Computed values

Compound	Symmetry	Case	Method	Remark	Result
Zr4PtGa3	Pmm2	neutral Ga vacancy (site 2 of 3), 32-atom cell, from the pure elements	PET-OMAD-S (machine-learned potential)	-	formation enthalpy 2.58 eV
Hf2S	P-3m1	(11-20) surface, 6.8 Å film	HISS+SOC	doubtful: it includes the strain energy of another functional's geometry	surface formation energy 1.98 J m⁻²
LaPdSn2	Cmcm	(100) surface, 4.5 Å film	DFT-PBEsol	-	work function 3.87 eV
(11-20) Hf2CN4 surface	P-3m1	5.3 Å film	mTASK	-	ionization potential 4.59 eV
iron aluminum silicide Fe3Al2Si	P63/mmc	(10-10) slab, 4.1 Å film	HISS	-	work function 4.34 eV
Al2NP	P-4m2	C substituting for N, 1 in 8	WC	doubtful: it includes the strain energy of another functional's geometry	energy of substitution 3.12 eV
(101) intermetallic YCu4Zn2 surface	I4/mmm	3.9 Å film	HISS	doubtful: it includes the strain energy of another functional's geometry	surface formation energy 1.45 J m⁻²
intermetallic Au5Ga2Pb2	C2/m	-	PET-MAD-S 1.6 (machine-learned potential)	-	mean atomic volume 21.5 Å3/atom
skutterudite Pt4BaGe12	-	Ag substituting for Pt, 1 in 8	DFT-PBEsol	-	energy of substitution 1.68 eV
MgZn3O4	Cmmm	neutral Zn-on-Mg antisite, 32-atom cell, from the pure elements	DFT-PBEsol	-	formation enthalpy 2.86 eV
(10-10) Y3As2Bi surface	P-3m1	7.2 Å film	DFT-r2SCAN	-	ionization potential 3.99 eV
zinc bismuth manganese oxide ZnBi2MnO6	R3	neutral O vacancy (3-fold site), 30-atom cell	DFT-HSE06	-	computed max. energy gap near EF 1.076 eV; computed energy gap between occupied and unoccupied states 0.414 eV; M_tot per cell 9 Bohr magnetons; largest local spin magnetic moment μ_spin 3.308 Bohr magnetons
lanthanum iridium germanide LaIrGe	-	film with its surfaces parallel to the (001) planes, about 10 Å thick (on the ordered crystal's own axes), with Sc for the outermost La	DFT-r2SCAN	-	computed bandgap energy 0.00 eV
francium thallium chloride FrTlCl3	Fm-3m	(110) slab, 11.7 Å film	DFT-r2SCAN	-	conduction band minimum below the vacuum level 5.07 eV
lanthanum gallium antimonide La6GaSb2	P-62m	(10-10) slab, 22.1 Å film	DFT-PBEsol	-	surface formation energy 0.92 J m⁻²
K2PbSnGeSe4	Cm	-	DFT-PBEsol	-	mean atomic volume 28.8 Å3/atom
M-type LuTaO4	C2/c	P substituting for O (4-fold site), 12.5% P	DFT-r2SCAN	-	lattice constant a 6.935 Å; unit-cell edge length b 10.88 Å; lattice constant c 5.241 Å; mean nearest-neighbor distance dNN of the dopant site 2.211 Å; relative change in volume per atom 7.215 %
SrAu2AgZn2	P-3m1	(10-10) surface, 3.9 Å film	DFT-HSE06	-	computed bandgap energy 0.00 eV
lithium indium tungsten oxide LiInW2O8	C2/c	Na substituting for Li, 1 in 4	vdW-DF2	doubtful: it includes the strain energy of another functional's geometry	energy of substitution 0.36 eV
intermetallic YRu3AlSn	P-6m2	Cd substituting for Al, 1 in 6	DFT-r2SCAN	-	lattice constant a 5.581 Å; lattice constant c 4.072 Å; average distance from the dopant site to its 6 nearest neighbors 2.655 Å; relative change in volume per atom 0.884 %
Ag2Al	C2/c	(100) surface, 14.2 Å film	BEEF-vdW	-	computed bandgap energy 0.00 eV
iridium indium oxide IrInO4	P2/c	-	SevenNet-l3i5 (machine-learned potential)	-	frequency of the lowest Γ-point optical mode (negative values denote imaginary frequencies) 107.7 1/cm
CoPSe	Pbca	-	r²SCAN+rVV10	-	heat of formation -0.52 eV atom⁻¹
(11-20) LiRbGeF6 surface	P312	10.4 Å film	PBEsol+D3	-	computed smallest direct gap 3.398 eV